First-principles data

1. Ba3Si6O9N4 [P3], (10-10) surface, ending in O over SiO and, on the other side, ending in Si over N: r2SCAN meta-GGA mean surface energy 1.36 J/m², filled surface states above valence top 0.69 eV, empty surface states below conduction bottom 1.12 eV, mean tensile surface stress averaged over directions 0.8 N/m